Calculated properties

Task: estimate the TM result for Mo$_2$VSn$_2$S$_{10}$ [P$\bar{3}$m1].
Answer: magnetization M 0.1 μB per atom

Q: What does rSCAN give for Na2FeSnS4 [Fmm2]?
A: The magnetization M is 0.0 μB per atom.

Task: estimate the PBEsol result for PdCoFe$_{10}$ [C2/m] (uniaxial [010] strain of +2%, laterally clamped).
Answer: magnetization M 2.3 μB per atom

Q: What does optPBE-vdW give for Co$_2$Pt$_3$Mo$_3$ [Pmm2] (in the Mo$_3$Ru$_3$Co$_2$ lattice)?
A: The magnetization M is 0.3 μB per atom.

Task: estimate the MVS result for Pb2FeNbO6 [Fm-3m] (remark: not the ground state).
Answer: magnetization M 0.5 μB per atom

In experiments on unstrained Fe3Al (Fm-3m), the saturation moment per atom is 1.3 μB.
Q: What does r2SCAN give for triiron aluminide (Fe$_3$Al) [Fm$\bar{3}$m] (ε$_{biax}$ = +2% in the (111) plane, all other strains zero)?
A: The magnetization M is 1.9 μB per atom.

Q: What does PBEsol give for MoV$_2$CrO$_6$ [R3] (ε$_{biax}$ = -1.6% in the (0001) plane)?
A: The magnetization M is 0.1 μB per atom.

Task: estimate the r2SCAN result for Fe$_9$O$_{10}$ [P$\bar{1}$] (remark: not the ground state).
Answer: magnetization M 2.0 μB per atom

Task: estimate the LDA result for MgCo2AsP [Fmm2] (Fmm2 order).
Answer: magnetization M 0.0 μB per atom

Q: What does r2SCAN+D3(BJ) give for VPt4Se8Te2 [P3m1]?
A: The magnetization M is 0.1 μB per atom.

Task: estimate the r2SCAN-L result for BaCu3O4 [Cmmm] (remark: doubtful).
Answer: magnetization M 0.1 μB per atom

Task: estimate the PBEsol+SOC result for Al$_6$Cr$_6$Mn [Immm] (remark: doubtful).
Answer: magnetization M 0.3 μB per atom